According to r2SCAN+rVV10, tetragonal BaLa2CdSe5 in I4/mcm has a bulk modulus of 51 GPa.
At the r2SCAN+rVV10 level, monoclinic Tb2NBr3 in C2/m shows a bulk modulus of 29 GPa.
At the r²SCAN level, hexagonal CaNi2Zn3 in P6/mmm shows a bulk modulus of 100 GPa.
At the r2SCAN+rVV10 level, Ba3GeI2 in C2/m shows a bulk modulus of 22 GPa.
According to r²SCAN, tetragonal LiAgCdGeS4 in I-4 has a bulk modulus of 50 GPa.
According to r²SCAN, trigonal TlScHf2S6 in P-31m has a bulk modulus of 31 GPa.
According to r²SCAN, tetragonal Ba5Hf4TaN10 in P4/n has a bulk modulus of 114 GPa.
At the r2SCAN+rVV10 level, rhombohedral GaO(OH) (gallium oxyhydroxide) in R3m shows a bulk modulus of 122 GPa.
According to r²SCAN, stannite-type Cu2HgSnSe4 has a bulk modulus of 60 GPa.
At the r²SCAN level, monazite-type lanthanum arsenate in P2_1/c shows a bulk modulus of 106 GPa.
According to r2SCAN+rVV10, Bi2MgTe4 in C2/m has a bulk modulus of 30 GPa.
At the r2SCAN+rVV10 level, rhombohedral SbBr3 (antimony tribromide) in R-3 shows a bulk modulus of 7 GPa.
According to r²SCAN, orthorhombic Sr2RuO4 (distrontium ruthenate) in Pbam has a bulk modulus of 119 GPa.
At the r²SCAN level, tetragonal Ti4Al2Bi in I4/mmm shows a bulk modulus of 102 GPa.
At the PBEsol level, LaRh2B2 in I4/mmm shows a bulk modulus of 135 GPa.
According to r2SCAN+rVV10, Bi12Se19 in C2/m has a bulk modulus of 34 GPa.
At the r²SCAN level, monoclinic RbLi2TaSi4O12 in C2 shows a bulk modulus of 69 GPa.
At the r2SCAN+U level, trigonal NiTiTeO6 in P-31c shows a bulk modulus of 150 GPa.
According to r2SCAN+rVV10, trigonal C17H23 in P-3 has a bulk modulus of 34 GPa.
According to r2SCAN+rVV10, monoclinic Pt8CuAg15 in Cm has a bulk modulus of 161 GPa.
At the r²SCAN level, orthorhombic Ac2NiSi in Amm2 shows a bulk modulus of 51 GPa.
According to r²SCAN, tetragonal MnFeCo2 in P4/mmm has a bulk modulus of 190 GPa.
According to r²SCAN, La3Al2B3O12 in Ia-3d has a bulk modulus of 205 GPa.
At the r²SCAN level, BeAl2SiN4 in Pna21 shows a bulk modulus of 220 GPa.